Simulation summary

HSE06-D3(BJ)//r2SCAN+rVV10 run on Si(100)-(2×1):Cl with one Cl on each dimer atom, etch step (*Si)SiCl3 + Cl(g) → *Si• + SiCl4(g) (Cl• breaking the last Si-Si back bond; once the site has reacted with 2 Cl2), cell area 1.18 nm² (remark: this method missed its lab check on barriers; includes the strain of a crowded layer; semilocal DFT tends to lower or remove radicals' barriers; without the halogen atom's spin-orbit coupling) finished: ΔETS (relative to the separated reactants) = 0.32 eV
r2SCAN+rVV10 run on antipolar o-Hf0.5Zr0.5O2 (201) film (Pbca, freestanding, 3 cation layers thick), 10.0 x 5.2 x 5.1 Å reference cell for hkl, interleaved Hf and Zr planes, uncovered surfaces (remark: not checked against measurements; the film left that phase as it relaxed, and what it became depends on the search) finished: interlayer spacing between cation layers 1 and 2 (numbered from the surface with the higher vacuum level) = 1.627 angstrom, interlayer spacing between cation layers 2 and 3 (numbered from the surface with the higher vacuum level) = 1.645 angstrom
hybrid DFT (HSE06) run on zinc-blende gallium arsenide, Co substitutional on Ga, defect charge -1, spin magnetic moment 3 μB (remark: its small supercell probably lowers the symmetry) finished: onsite force constant Φii of the cobalt atom along any direction = 9.4 eV/Å²
PBE0-D3(BJ)//ωB97X-D3(BJ) run on the gas-phase dissociation CFCl2Br → CFCl2 + Br (remark: not checked against measurements) finished: BDE(0 K) = 2.42 eV
transition-state theory on r2SCAN+rVV10 (no better than guessing on published processes) run on pristine TiN(100) against an amorphous SiO2 surface carrying 4.1 OH groups per nm², initial uptake of bis(tert-butylimido)bis(dimethylamido)molybdenum after the inhibitor acetylacetone (enol) (100 Pa; a layer with a one-molecule gap in each cell wherever it stays), gas-phase precursor at a pressure of 10 Pa (remark: this method missed its lab check on sticking probabilities; first steps on ideal surfaces, not a film's selectivity; one patch of a glass that a learned potential made; the slab has a lower form; this approach missed its lab check on selectivity; uptake on SiO2 may be too high; uptake on TiN(100) is rough) finished: log10(rate on TiN(100) / rate on SiO2) at 150 °C = -30.8, log10(rate on TiN(100) / rate on SiO2) at 250 °C = -27.1, log10(rate on TiN(100) / rate on SiO2) at 350 °C = -24.5
DFT (r2SCAN) run on amorphous form of InGaZnO4, O atom (bonded to 3 In and 1 Zn; 3.75 Å from the defect) at interstitial H (charge -1; as a hydroxyl; nearest metals Zn at 2.5 Å, Ga at 2.7 Å, Zn at 2.7 Å, In at 2.8 Å and Zn at 2.8 Å) (remark: such values missed their lab check; a learned potential made the glass; metals trap two of the electrons, and in HSE06 such forms are almost never as stable as charge +1; includes a lasting rearrangement of the glass; the sign means little, as η is near 1) finished: NQCC C_Q for ¹⁷O = -3.92 MHz, EFG tensor asymmetry = 0.93
r2SCAN+rVV10 run on NH3 on AlN(0001), top Al atoms three-quarters OH-terminated and one-quarter H2O-terminated, intact molecule, surface coverage 1.00 nm^-2 (remark: not checked against measurements; the slab has an unscreened polarization field; the surface is metastable, as it has a lower form; at best metastable, as a reacted form is lower in r2SCAN+rVV10) finished: adsorbate binding energy Eb (more negative = stronger binding) = -0.48 eV
HISS run on zinc-blende SiGe, Y substitutional on Si, ordered alloy, total magnetic moment 0 μB for q = +1 and 1 μB for q = 0 (remark: from an extrapolated curve; such values missed their lab check) finished: relaxation energy in charge state +1, from the equilibrium geometry of charge state 0 = 0.41 eV
detailed balance with unit sticking on optB88-vdW//rev-vdW-DF2 run on SiCl3N(C(CH3)(NCH(CH3)2))(CH(CH3)2) adsorbed on Co/Si-terminated CoSi2(110) (remark: the same calculation in rev-vdW-DF2 missed its lab check on binding energies; a lower, chelated state may have been missed) finished: desorption rate constant at 200 °C, log10(k/s⁻¹) = 11.1, desorption rate constant at 300 °C, log10(k/s⁻¹) = 12.4, desorption rate constant at 400 °C, log10(k/s⁻¹) = 13.2
optB88-vdW//r2SCAN+rVV10 run on bare Mo(110), bis(tert-butylimido)bis(dimethylamido)molybdenum adsorbed on a full inhibitor layer of butanethiol (bound by BuSH → C4H9S* + ½ H2; 5.9 per nm²), less one molecule per cell,, 1.54 nm² cell (remark: not checked against measurements; its electronic state is in doubt) finished: molecular ΔE_ads (negative for binding) = -1.03 eV
ωB97M(2)//PBE0-D3(BJ) run on gas-phase reaction Mo(C6H6)(CO)3 → Mo(CO)3 + C6H6 (remark: not checked against measurements) finished: 298 K enthalpy of reaction = 292.8 kJ/mol
rev-vdW-DF2 run on conversion of adsorbed CH3C(O)NCH and adsorbed oxygen into adsorbed CH3C(O)NC and adsorbed OH on Ru(10-15) finished: dTS(C-H), breaking bond = 1.85 angstrom, hydrogen-oxygen distance in the activated complex (bond being formed) = 1.03 angstrom, imaginary frequency of the transition state (magnitude, rigid slab) = 54 cm⁻¹, net atomic Bader charges summed over the adsorbate in the transition state = -1.33 e, ZPE(TS) − ZPE(reactant state) = -0.06 eV
r2SCAN ΔSCF on r2SCAN+rVV10 geometries run on amorphous SiO2 with 4.1 OH per nm², N atom (in C16H41HfN4; bonded to H, 2 C and Hf; donating an H bond to O) of reacted Hf(NEt2)4 (turned into C16H41HfN4 (with H from the slab, on O)), coverage 0.34 per nm² (remark: not checked against measurements; one small patch, and a learned potential made the glass; the surface is metastable, as it has a lower form; other products may be lower) finished: core-level N 1s binding-energy shift (relative to N bonded to 2 C and Hf in gaseous Hf(NEt2)4) = 2.52 eV, initial-state part of the N 1s shift (relative to N bonded to 2 C and Hf in gaseous Hf(NEt2)4) = 2.42 eV, final-state (screening) part of the N 1s shift (relative to N bonded to 2 C and Hf in gaseous Hf(NEt2)4) = 0.10 eV
rev-vdW-DF2 run on PF3(ads) on Ir(111), A = 1.03 nm² finished: eΦ at an adsorbate coverage of 6.8 per nm² = 5.51 eV, layer-averaged Bader charge of the adsorbates at a surface density of 6.8 nm⁻² = 0.12 e
B2GP-PLYP-D3(BJ)//ωB97X-D3(BJ) run on gas-phase dissociative ionization e⁻ + SnCl3(OPh) → SnCl2(OPh) + Cl⁺ + 2 e⁻ (remark: not checked against measurements; spin-contaminated) finished: 0 K thermochemical threshold energy = 16.26 eV
HSE06-D3(BJ)//r2SCAN+rVV10 run on clean m-HfO2(001), etch step *OH + *OH → *O + H2O(g) (H2O forming from OH and a neighbouring OH; once the site has reacted with 2 HBr), cell area 1.06 nm² (remark: not checked against measurements; the initial surface may have a lower form; the product is barely a minimum; the surface is metastable, as it has a lower form) finished: reverse reaction barrier with the products still adsorbed = 0.01 eV